Within r²SCAN shifted to the HSE06 gap+SOC, BiAlS3 in Ama2 is found to have a computed onset above band gap of 0.31 eV, an onset of direct absorption at 10 per μm of 2.62 eV, a direct absorption at 589 nm of 0.00 per μm and an efficiency of an ideal solar cell 0.5 μm thick by direct absorption of 12.7 %.